First-principles data

Crystal & System & Method & Remark & Reactive adsorption energy from the gas (negative if exothermic) [eV] \\
\hline
GaMe3 adsorbed on Ru(0001), with a quarter layer of O in hcp hollows (2×2) & coverage 0.99 per nm², reacted: split into GaCH3 (on Ru) and 2 × CH3 (on Ru), 2 Ga-C bonds opened & vdW-DF2 & not checked against measurements; other products may be lower & -1.37 \\
acetic acid adsorbed on fluorinated bixbyite Y2O3(111), with 3.1 bridging F per nm² & coverage 0.52 per nm², reacted: split into C2H3O2 (on Y) and H (on O), 1 O-H bond opened & HSE06-D3//r²SCAN+rVV10 & not checked against measurements; other products may be lower & -2.74 \\
N2O on Si(111) whose top Si atoms each carry one H & coverage 0.87 per nm², reacted: split into N2 (unbound) and O (on Si), 1 N-O bond opened & RPBE-D3//r²SCAN+rVV10 & not checked against measurements; other products may be lower & -3.18 \\
Ti(NMe2)4 adsorbed on Si0.5Ge0.5(100)-(2×1), with one Cl on each dimer atom & coverage 0.82 per nm², reacted: split into TiC6H18N3Cl (with Cl from the surface, unbound) and C2H6N (on Si), 1 Ti-N bond opened & HSE06-D3//r²SCAN+rVV10 & not checked against measurements; one random arrangement of the alloy; other products may be lower & -1.61 \\